Calculations on zinc blende GaN co-doped with 8.33% Zn and 8.33% Ge on the cation sites (fully relaxed Ga40Zn4Ge4N48 supercell, one special quasi-random structure) with r²SCAN (remark: the same calculation in HSE06 missed its lab check) yield a calculated bandgap energy (counting any defect levels) of 1.51 eV. With GGA-PBEsol, we obtain for co-substituted antipolar Pbca-ZrO2 with Gd at a cation fraction of 12.5% and F at an anion fraction of 6.25% (fully relaxed Zr28Gd4O60F4 supercell, one special quasi-random structure) (remark: not checked against measurements; 4f levels left out) a calculated bandgap energy (counting any defect levels) of 3.79 eV.